Computed values

Mn3Co3Ga2 (space group P-4m2) by DFT (r2SCAN) => density 8.24 g/cm³, energy above competing phases 8 meV/atom, cohesive energy 3.94 eV/atom, states at Fermi level 0.29 per eV per atom